Computed values

DFT-PBEsol run on NbTaN (space group P4/nmm) finished: near-Fermi-level density of states (DOS, window half-width ≈ 0.2 eV) = 0.544 states/eV per atom, G_VRH = 121.7 GPa, Young's modulus E in the Hill approximation = 318.0 GPa, second-order elastic constant C11 = 464.2 GPa, second-order elastic constant C12 = 182.2 GPa, second-order elastic constant C13 = 187.6 GPa